{"formula": "Al2Ni (100) surface", "sg": "I4/mmm, No. 139", "case": "8.0 Å thick film", "xc": "mBEEF", "mean density of states in a window of roughly ±0.2 eV centred on EF [states/eV per atom]": 0.587}
{"formula": "CaZnPtGe2", "sg": "I-4m2", "case": "(100) surface, 6.2 Å film", "xc": "HSE06 hybrid DFT", "workfunction [eV]": 4.0}
{"formula": "Ir2Sc3Zn (101) surface", "sg": "P4/mmm, No. 123", "case": "12.1 Å thick film", "xc": "HSE12", "remark": "doubtful: it includes the strain energy of another functional's geometry", "surface energy γ [J m-2]": 2.2}
{"formula": "Co5Fe2Si (100) surface", "sg": "Pbam, No. 55", "case": "12.0 Å thick film", "xc": "GGA-PBEsol", "workfunction [eV]": 4.3}
{"formula": "Cr2Pt8V", "sg": "Immm, No. 71", "xc": "DFT-LDA", "net spin moment [μ_B/atom]": 0.4}
{"formula": "GeIrNi2", "sg": "P4/mmm, No. 123", "xc": "PBEsol+DMFT", "maximum long-time d-shell magnetic moment in the paramagnetic phase [μB]": 0.148, "largest instantaneous d-shell magnetic moment [μB]": 1.028}
{"formula": "Ga4GeSb2Te", "sg": "I-42m, No. 121", "xc": "HSE06 hybrid DFT", "theoretical maximum gap around the Fermi energy [eV]": 0.855, "theoretical energy gap between occupied and unoccupied states [eV]": 0.855}
{"formula": "Ruddlesden-Popper Ba2SnO4", "sg": "I4/mmm", "case": "Si substituting for Sn, 1 in 5", "xc": "B1WC", "theoretical maximum gap around the Fermi energy [eV]": 4.099, "theoretical energy gap between occupied and unoccupied states [eV]": 4.099}
{"formula": "GePt2SrZn", "sg": "I-4m2, No. 119", "xc": "PET-OMAD-S (machine-learned potential)", "mean atomic volume [A^3/atom]": 20}
{"formula": "Nb5Pd4Au", "sg": "P4/mmm", "case": "(110) surface, 3.9 Å film", "xc": "r2SCAN meta-GGA", "mean density of states in a window of roughly ±0.2 eV centred on EF [states/eV per atom]": 1.098}
{"formula": "Pd8Cu3", "sg": "C2/m", "xc": "MEAM (force field)", "remark": "without LO-TO splitting", "highest-frequency Γ mode without LO–TO splitting [cm-1]": 214}
{"formula": "SrMgS2O8", "sg": "R-3", "xc": "HSE06 hybrid DFT", "lattice parameter a [Å]": 4.809, "unit-cell parameter c [Å]": 21.57}